{"compound": "monoclinic La6AsSe2S3", "space_group": "C2/m", "method": "r2SCAN+rVV10", "field gradient Vzz (As) [×10²¹ V/m²]": 0.74, "field gradient's asymmetry (As)": 0.71, "quadrupole coupling size (As) [MHz]": 5.57, "highest NQR line (As) [MHz]": 3.01, "field gradient Vzz (Se) [×10²¹ V/m²]": -0.68, "field gradient's asymmetry (Se)": 0.75}
{"compound": "CaFeGe2O6", "space_group": "C2/c", "method": "r2SCAN+U", "field gradient Vzz (Ge) [×10²¹ V/m²]": -11.5, "field gradient's asymmetry (Ge)": 0.56, "quadrupole coupling size (Ge) [MHz]": 54.7, "highest NQR line (Ge) [MHz]": 8.89}